We ran r2SCAN+rVV10 on Mg$_2$GaPN$_4$ (No. 7) and found that its volume is 10.9 Å³/atom.
We ran derived from a search for surface states (r2SCAN) on lanthanum zirconium oxide (La$_2$Zr$_2$O$_7$) (No. 227) (remark: a learned potential puts a cut that couldn't be used 0.40 J/m² lower) and found that its share of the crystal's semilocal gap that the face keeps is 53 %.
When BaPd$_2$Sb$_2$(112) surface (No. 139) is calculated with r2SCAN meta-GGA, the work function is 3.79 eV.
We ran the study of adsorption in HSE06 (starting from r2SCAN's structures) on YMoB$_4$(041) surface (No. 55) and found that its adsorption energy of O by HSE06 is -1.76 eV, its adsorption energy of S by HSE06 is -2.51 eV and its adsorption energy of O less that of S by HSE06 is 0.757 eV.
We ran r2SCAN meta-GGA on Co4InGe6 (I-42m) and found that its bulk modulus is 139 GPa.
When Zr$_4$N$_3$(31-1) surface (No. 12) is calculated with r2SCAN meta-GGA, the surface energy is 1.62 J/m2.
When Rb$_5$As$_2$Br$_2$ (No. 12) is calculated with r2SCAN+rVV10, the mean surface energy of the equilibrium shape is 0.23 J/m², the share of the equilibrium shape on its main form of face is 31 %, the flatness of the equilibrium shape is 1.16, the elongation of the equilibrium shape is 1.17 and the formation energy of a 5 nm particle is -1.048 eV per atom.
When the (001) face of Sr2PbN2 (P4_2/mbc) is calculated with r2SCAN meta-GGA, the surface energy is 0.42 J/m2.
We ran r2SCAN meta-GGA on Cu$_7$Zn$_4$Sn (No. 2) and found that its volume is 13.0 Å³/atom.
We ran r2SCAN+U on Mn$_2$Fe$_3$W(PO$_4$)$_6$ (No. 146) and found that its volume is 12.5 Å³/atom.
When cobalt in an interstitial position in Ag$_2$CuPS$_4$ (No. 82) is calculated with the study of a defect (r2SCAN, against HSE06's band edges), the defect's formation energy in mid-gap, under the growth that favours it is 2.41 eV and the interstitial's formation energy in mid-gap, from its element is 1.48 eV.
We ran r2SCAN linear response on V$_2$FeB$_2$ (No. 127) (transition: Néel) and found that its Curie-Weiss temperature by linear response is -112 K and its magnon bandwidth by linear response is 175 meV.
When Sc$_4$HfN$_5$(010) surface (No. 71) is calculated with RPBE (remark: on (010), next to Hf, N and Sc), the barrier to splitting adsorbed N2 in RPBE is 3.57 eV, the barrier to splitting gaseous N2 in RPBE is 3.48 eV, the energy of N2's fragments side by side in RPBE is 2.53 eV and the transition-state energy for splitting N2 in RPBE is 3.475 eV.
We ran r2SCAN meta-GGA on Mg$_3$Zn$_{12}$SnS$_{16}$ (No. 217) and found that its density is 3.70 g/cm³, its energy above competing phases is 66 meV/atom and its cohesive energy is 3.29 eV/atom.
We ran an optimally tuned hybrid (PBE-based, with a spin-orbit correction) on ZnSn2O5 (Cmcm) and found that its theoretical excess of the least direct gap over the band gap, by the optimally tuned hybrid is 0.23 eV.
When CdZn2S3 (Cmc21) is calculated with r2SCAN+rVV10, the shear modulus is 27 GPa and the Young's modulus is 72 GPa.